Calculations on monoclinic HfO2 (P21/c) with LDA (remark: doubtful: it includes the strain energy of another functional's geometry) yield a relative energy (fluorite-type polymorph taken as zero) of -59.81 meV/atom.